{"formula": "tetragonal Ag1 Ca1 In5", "sg": "P4/mmm", "xc": "r²SCAN", "average Bader volume of Ca [Å^3]": 14.5, "average Bader volume of Ag [Å^3]": 22.1, "average Bader volume of In [Å^3]": 27.8}
{"formula": "K2BeSnS4", "sg": "I-4", "xc": "r²SCAN+rVV10", "average Bader volume of K [Å^3]": 21.0, "average Bader volume of Be [Å^3]": 2.1, "average Bader volume of Sn [Å^3]": 18.6, "average Bader volume of S [Å^3]": 33.1}
{"formula": "rhombohedral Ba3 Bi2 O8", "sg": "R-3m", "xc": "r²SCAN", "average Bader volume of Ba [Å^3]": 24.4, "average Bader volume of Bi [Å^3]": 16.9, "average Bader volume of O [Å^3]": 16.8}
{"formula": "rhombohedral Al2 Ba2 Zn15", "sg": "R-3m", "xc": "r²SCAN", "average Bader volume of Ba [Å^3]": 24.7, "average Bader volume of Zn [Å^3]": 16.8, "average Bader volume of Al [Å^3]": 15.6}
{"formula": "cubic Au1 N1 V3", "sg": "Pm-3m", "xc": "r²SCAN", "average Bader volume of V [Å^3]": 10.0, "average Bader volume of Au [Å^3]": 23.8, "average Bader volume of N [Å^3]": 10.0}
{"formula": "monoclinic As1 Hg1 K1 Se3", "sg": "P21/m", "xc": "r²SCAN+rVV10", "average Bader volume of K [Å^3]": 21.5, "average Bader volume of Hg [Å^3]": 23.8, "average Bader volume of As [Å^3]": 18.5, "average Bader volume of Se [Å^3]": 32.6}
{"formula": "tetragonal Ir2 Sb1 Sn1 Sr1", "sg": "P4/nmm", "xc": "r²SCAN", "average Bader volume of Sr [Å^3]": 18.1, "average Bader volume of Ir [Å^3]": 25.2, "average Bader volume of Sn [Å^3]": 19.6, "average Bader volume of Sb [Å^3]": 21.5}
{"formula": "orthorhombic Ce1 O3 Sr1", "sg": "Pnma", "xc": "r²SCAN", "average Bader volume of Sr [Å^3]": 17.2, "average Bader volume of Ce [Å^3]": 15.6, "average Bader volume of O [Å^3]": 15.6}
{"formula": "monoclinic O6 Pb2 Te1 Zn1", "sg": "C2/m", "xc": "r²SCAN", "average Bader volume of Pb [Å^3]": 19.2, "average Bader volume of Zn [Å^3]": 8.5, "average Bader volume of Te [Å^3]": 8.3, "average Bader volume of O [Å^3]": 12.3}
{"formula": "orthorhombic Au4 In9 Mg11", "sg": "Cmmm", "xc": "r²SCAN", "average Bader volume of Mg [Å^3]": 7.0, "average Bader volume of Au [Å^3]": 32.7, "average Bader volume of In [Å^3]": 33.5}
{"formula": "rhombohedral Bi1 Br6 K1 Tl2", "sg": "R3", "xc": "r²SCAN+rVV10", "average Bader volume of K [Å^3]": 21.2, "average Bader volume of Tl [Å^3]": 35.5, "average Bader volume of Bi [Å^3]": 22.0, "average Bader volume of Br [Å^3]": 41.7}
{"formula": "trigonal Cu2 P2 Th1", "sg": "P-3m1", "xc": "r²SCAN", "average Bader volume of Th [Å^3]": 20.8, "average Bader volume of Cu [Å^3]": 13.5, "average Bader volume of P [Å^3]": 21.2}
{"formula": "cubic Ni1 Np1", "sg": "Fd-3m", "xc": "r²SCAN", "average Bader volume of Np [Å^3]": 17.4, "average Bader volume of Ni [Å^3]": 12.5}
{"formula": "tetragonal Co4 Ir4 Ni1", "sg": "I4/mmm", "xc": "r²SCAN", "average Bader volume of Co [Å^3]": 10.1, "average Bader volume of Ni [Å^3]": 9.8, "average Bader volume of Ir [Å^3]": 15.4}
{"formula": "Ta3Co5B2", "sg": "P4/mbm", "xc": "r²SCAN", "average Bader volume of Ta [Å^3]": 13.3, "average Bader volume of Co [Å^3]": 11.7, "average Bader volume of B [Å^3]": 8.3}
{"formula": "monoclinic Ir1 Te4 W1", "sg": "Cm", "xc": "r²SCAN+rVV10", "average Bader volume of Ir [Å^3]": 19.1, "average Bader volume of W [Å^3]": 16.2, "average Bader volume of Te [Å^3]": 30.9}